Computed values

Task: estimate the HSE result for a lithium dopant on a gallium site next to a fluorine dopant on an oxygen site in β-gallium oxide (charge +1, spin 1, on the Ga site with 4 O at a mean 1.84 Å and the O site with 3 Ga at a mean 1.91 Å, about Cs symmetry, nucleus: F with 1 Li at 1.88 Å and 2 Ga at 2.04 Å, part of the defect, 3.02 Å from the atom with the most spin).
Answer: net spin on the atom (in its Voronoi cell) 0.002 electrons and net p spin on the atom (in its PAW sphere) 0.002 electrons

Task: estimate the r2SCAN+rVV10 result for a shorted capacitor of polar (Pca21) Hf0.5Zr0.5O2 (001) between N-ended HfN(111) electrodes (8 cation planes thick, ordered alloy, rock-salt HfN strained to fit the film, abrupt single-domain model, polarization counted from cubic fluorite, planes counted from the interface that the polarization points away from) (remark: not checked against measurements; the electrode is strained by up to 5.3%; an electrode reconstructed).
Answer: density of states at the Fermi level in cation plane 7 0.20 per eV per cation and density of states at the Fermi level in cation plane 8 0.24 per eV per cation

Task: estimate the GGA-PBEsol result for the band of the Si-O stretch of O bonded to three Hf and Si (mixed with the Hf-O stretch of O bonded to Hf and Si; one mode per cell) at the reacting site after the step O-H* + Si(nPr)Cl3 → O-Si(nPr)Cl2* + HCl on hydroxylated monoclinic HfO2(-111) slab carrying 2.3 bridging and 2.3 terminal OH groups per square nanometer (simulation cell of 1.3 nm²) (remark: not checked against measurements; the product may have lower forms; rough, from few k-points).
Answer: infrared intensity (per cell, summed over both in-plane directions) 210 km/mol

Q: What does B3LYP-D4/C-PCM with no outer waters give for aqueous [Sn(H2PO4)2(H2O)] (distorted trigonal pyramidal, singlet, ligand bound by 2 phosphoryl O, protonated at phosphoryl O ×4; ligand, in any protonation state: phosphate)?
A: The highest harmonic wavenumber is 3774 cm-1.

Task: estimate the GGA-PBEsol result for the band of the Ru-C stretch of CH bonded to two C and Ru (one mode per cell) at the reacting site before the step O-Ru(C5H5)* + HCOOH → O-Ru(O2CH)* + CpH (earlier: RuCp2 binds at O-H and loses Cp as CpH) on α-cristobalite SiO2(101) with a single-silanol density of 4.9 nm⁻² (simulation cell of 1.6 nm²) (remark: not checked against measurements; less sure, as it couples to atoms that were held).
Answer: infrared intensity (per cell, field normal to the surface) 0.6 km/mol

Q: What does r2SCAN-D4/SMD//B3LYP-D4 give for NH3-assisted hydrolysis of the Si–N bond in the silicon nitride cluster model Si(NH2)(OH)2-NHSiH3 in aqueous solution (1 M etchant, 3 more waters treated explicitly, associative channel) (remark: this method missed its lab check; in ωB97M-V/SMD it lies below a neighboring minimum, so is no barrier from that side)?
A: The Gibbs energy of the second transition state relative to the separated reactants (H transfer, 25 °C) is -0.9 kJ/mol and the Gibbs energy of the fifth transition state relative to the separated reactants (Si-N breaks, 25 °C) is 9.2 kJ/mol.

Task: estimate the LDA result for polar orthorhombic (Pca21) Hf0.5Zr0.5O2 with Er on 6.25% of the cation sites and compensating vacancies on 1.56% of the O sites ((111) film at 0% biaxial strain, one quasi-random Hf15Zr15Er2O63 cell, lowest unconstrained path found for polarization reversal in 32 formula units) (remark: not checked against measurements).
Answer: switching barrier 36.2 meV per formula unit

Task: estimate the PBEsol on r2SCAN+rVV10 geometries result for a shorted metal-ferroelectric-metal structure of Pca2_1 HfO2(001) with W(110) as top and bottom electrodes (8 cation planes thick, bcc W strained to fit the film, abrupt single-domain model, polarization counted from cubic fluorite, with 1/2 O removed for each outermost cation at its top interface, polarized toward the top interface) (remark: not checked against measurements).
Answer: out-of-plane electric field in the film (negative if it opposes the polarization) -1.2 MV/cm

Q: What does LAK with a full core hole on r2SCAN geometries give for an O atom (neighbours Zn at 2.00 Å (which has 4 O), In at 2.11 Å (5 O), In at 2.19 Å (6 O), In at 2.41 Å (5 O); 3.24 Å from the defect) at an O vacancy (charge 0; the missing O was bonded to 3 In; nearest metals In at 1.7 Å, In at 1.8 Å, In at 2.1 Å, In at 3.5 Å and In at 3.8 Å) in amorphous In-Zn mixed oxide with a molar In-to-Zn ratio of 5:1 (1 eV line broadening, absolute energy scale set by the measured peak of ZnO) (remark: such values missed their lab check; a learned potential made the glass; it may ionize in a larger cell)?
A: The onset of the O K-edge absorption (where the cross-section reaches 0.25 Mb) is 531.28 eV, the centroid of the O K-edge absorption (over 528 to 548 eV) is 538.33 eV, the peak energy of the O K-edge absorption (1st of 4 peaks) is 533.3 eV, the peak energy of the O K-edge absorption (2nd of 4 peaks) is 537.1 eV, the peak energy of the O K-edge absorption (3rd of 4 peaks) is 539.0 eV and the peak energy of the O K-edge absorption (4th of 4 peaks) is 544.9 eV.

Q: What does r2SCAN on r2SCAN+rVV10 geometries give for a C atom (in C5MoO5; bonded to O and Mo; one of 5 alike) of reacted Mo(CO)6 (split into C5MoO5 (on O) and CO (on W)) on W(110)-(2×1) with 0.5 ML of O in threefold hollow sites (surface concentration Γ = 0.88 nm⁻²) (remark: other products may be lower)?
A: The Bader charge of C (ground state) is 0.94 e, the Bader charge of C (with the core hole, counting its charge) is 0.35 e, the adsorbate's gain of Bader electrons with the core hole (which overstates the charge transfer) is 0.82 and the range of the initial-state C 1s shifts over the like atoms (highest less lowest) is 0.38 eV.

Task: estimate the harmonic transition-state theory on optB88-vdW//rev-vdW-DF2 result for the reaction SiHCl3* → SiHCl2* + Cl* on Si-terminated MnP-type RhSi(011) (axes b < a < c) precovered with 20.2 Rh per nm² (1.58 nm² cell) (remark: the same calculation in rev-vdW-DF2 missed its lab check on clean surfaces' barriers; an adsorbed state may be short-lived; it may split as it lands; the saddle is mainly another motion than the bond's breaking).
Answer: log10 of the forward rate constant in s⁻¹ (200 °C) 11.0, log10 of the forward rate constant in s⁻¹ (300 °C) 11.2 and log10 of the forward rate constant in s⁻¹ (400 °C) 11.4

Q: What does r2SCAN+rVV10 give for tetragonal (P42/nmc) HfO2 with Er on 6.25% of the cation sites and compensating vacancies on 1.56% of the O sites (clamped to the polar phase's (001) plane at 0% biaxial strain, in its own lowest orientation, one quasi-random Hf30Er2O63 cell) (remark: the tetragonal cell is distorted, and is tetragonal only on average)?
A: The mean in-plane stress (positive if tensile) is 1.0 GPa.

Q: What does r2SCAN with a full core hole give for an O atom (neighbours In at 2.04 Å (which has 4 O), In at 2.12 Å (5 O), In at 2.21 Å (6 O), In at 2.35 Å (6 O)) in amorphous phase of In-Ga-Zn-O with 2:1:1 cation stoichiometry (no defects, quench #6, broadening = 1 eV, energy calibrated to expt. ZnO peak) (remark: such values missed their lab check; a learned potential made the glass)?
A: The onset of the O K-edge absorption (where the cross-section reaches 0.25 Mb) is 531.49 eV, the centroid of the O K-edge absorption (over 528 to 548 eV) is 538.33 eV, the peak energy of the O K-edge absorption (1st of 2 peaks) is 533.8 eV and the peak energy of the O K-edge absorption (2nd of 2 peaks) is 537.7 eV.

Task: estimate the HISS result for (O2)_i in a-InGaZnO4 (mean over sites beside voids) (remark: a learned potential made the glass; not checked against measurements; it may sooner change its charge at most sites; a lower hop is often missed; one hop doesn't show how mobile it is; the sites that gave a value needn't be typical).
Answer: lowest single-hop barrier (charge 0, O2 moves to another place) 1.97 eV

Q: What does PBEsol on rescaled r2SCAN geometries give for a free-standing (0001) slab, 1.75 nm thick, of TaSi2 (tantalum disilicide) (space group P6222) (8-atomic-layer film with current flowing along [11-20] at 300 K) (remark: not checked against measurements)?
A: The ballistic conductance per width (Fermi level shifted by -0.2 eV) is 10.1 G₀/nm, the ballistic conductance per width (Fermi level shifted by -0.1 eV) is 11.3 G₀/nm, the ballistic conductance per width (Fermi level shifted by +0.1 eV) is 10.8 G₀/nm and the ballistic conductance per width (Fermi level shifted by +0.2 eV) is 10.9 G₀/nm.

Task: estimate the optB86b-vdW on r2SCAN geometries result for a niobium dopant on a tungsten site in WN (tungsten mononitride) (space group Pm-3m) (remark: not checked against measurements).
Answer: solution energy (against bulk Nb and bulk W) -0.82 eV